DFT results

r2SCAN ΔSCF run on monoclinic HfO2(001) film with TaN(001) top and bottom electrodes, Ta atom (bonded to 5 N at 2.08 to 2.75 Å and 1 Cl at 2.48 Å; bonded to the added Cl; in the electrode's outer plane) at Cl on O's site (2.2 Å into the monoclinic HfO2(001) from the electrode's outer plane) in a stack (remark: atoms' shifts narrowly missed their lab check; one small model of the interface; the stack has a lower, rebuilt form) finished: change in the same atom's Ta 4f binding energy on introducing the defect = -0.15 eV
HSE06 ΔSCF on r2SCAN geometries run on ordered Hf0.5Zr0.5O2 (Pc), Ta_Hf-V_O associate, polar orthorhombic phase, Hf and Zr in alternate (001) planes, charge +1, on the O site with 2 Hf at 2.13 to 2.25 Å and 2 Zr at 2.13 to 2.26 Å, atom: Ta with 6 O at 1.93 to 2.19 Å, part of the defect (remark: such values missed their lab check, which had only other elements; the frozen core may make Ta's shifts 10 to 20% too large) finished: Ta 4f BE shift referenced to the tantalum-on-hafnium defect with charge +1 = -1.49 eV